Crystal & Space group & Functional & Remark & Result & experiment \\
\hline
Fe2IrB2 & P4/mbm & r2SCAN & - & spin-spiral energy gain over the lowest collinear state 0.0 meV per magnetic atom; magnitude of the spin-spiral wave vector q 0 ° per nm; angle away from parallel or antiparallel alignment for the spiral's nearest rotating spins 0.00 ° & - \\
orthorhombic Gd2Zn2O5 & C2221 & r2SCAN & - & formation energy -2.64 eV per atom & - \\
triclinic CuFeO(OH)F2 & P1 & r²SCAN+U+rVV10 & - & highest magnetic moment on any atom 3.95 μ_B; Js 0.00 T; lowest energy among non-FM spin configurations, referenced to FM -66 meV per magnetic atom & - \\
Cu2SnPS4F & I-4 & r²SCAN+rVV10 & - & calculated E_gap 1.01 eV & - \\
Cd2NiO3 & P-3m1 & r²SCAN+U & - & highest magnetic moment on any atom 1.70 μ_B; Js 0.00 T; lowest energy among non-FM spin configurations, referenced to FM -3 meV per magnetic atom & - \\
triclinic Cs5CBr4 & P-1 & r2SCAN & - & bulk modulus K 13 GPa & - \\
α-BaCu2S2 (210) & - & r2SCAN & - & surface formation energy 0.52 J m⁻² & - \\
cubic Mn6IrGe & Fm-3m & r2SCAN & - & density 8.71 g/cm^3; E_hull (compound itself excluded from the hull) 49 meV per atom; cohesive energy 4.01 eV per atom; total DOS at the Fermi energy 0.79 per eV per atom & - \\
orthorhombic Pd3SnO5 & Pmmm & r²SCAN+rVV10 & the magnetic order is undecided & highest magnetic moment on any atom 0.38 μ_B; Js 0.09 T; magnitude of the spin polarisation P at the Fermi energy 34 %; lowest energy among non-FM spin configurations, referenced to FM 0.0 meV per magnetic atom & - \\
ZrNbMn4 & R3m & r²SCAN+rVV10 & - & density 7.22 g/cm^3; E_hull (compound itself excluded from the hull) 58 meV per atom; cohesive energy 4.50 eV per atom; total DOS at the Fermi energy 0.68 per eV per atom & - \\
orthorhombic lithium iron(II) arsenate (LiFeAsO4) & I212121 & r²SCAN+U & - & formation energy -1.73 eV per atom & - \\
monoclinic Nb3MnC & Cm & r2SCAN & - & density 7.39 g/cm^3; E_hull (compound itself excluded from the hull) 173 meV per atom; cohesive energy 6.22 eV per atom; total DOS at the Fermi energy 0.52 per eV per atom & - \\
beta-tellurium(VI) oxide & - & SCAN & - & density 6.35 g/cm^3 & density = 5.08 g/cm³ (288 to 298 K) \\
cubic Cu6GeWS8 & F-43m & r2SCAN & - & density 4.92 g/cm^3; E_hull (compound itself excluded from the hull) 5 meV per atom; cohesive energy 4.16 eV per atom & Cu6GeWS8 (catamarcaite, hexagonal, P63mc): density = 4.892 g/cm³ (calculated from X-ray cell) \\
monoclinic Mg2Cr5C3 & P21/m & r2SCAN & - & highest magnetic moment on any atom 2.13 μ_B; Js 0.00 T; magnitude of the spin polarisation P at the Fermi energy 0.00 % & - \\
hexagonal Cr3Fe3BP2 & P-62m & r2SCAN & - & formation energy -0.35 eV per atom & - \\